Calculated properties

| Compound | System | Functional | Remark | C 1s binding energy (referenced to the vacuum level of the adsorbate-free surface, calibrated to one measured line) [eV] |
|---|---|---|---|---|
| amorphous SiO2 with 4.1 OH per nm² | C atom (in C7H18NSi, which has no bond to the surface; bonded to 2 H and 2 C; one of 2 alike) of reacted trimethyl(pyrrolidino)silane (turned into C7H18NSi (with H from the slab, with no bond to the surface)), coverage 0.69 per nm² | r2SCAN ΔSCF on r2SCAN+rVV10 geometries | its lab check passed, but had no case like this; one small patch, and a learned potential made the glass; the surface is metastable, as it has a lower form; other products may be lower | 290.59 |